compound & symmetry & functional & states at the Fermi level [per eV per atom] \\
\hline
Sr₂PtAgAl₄ & Amm2, no. 38 & r2SCAN & 0.43 \\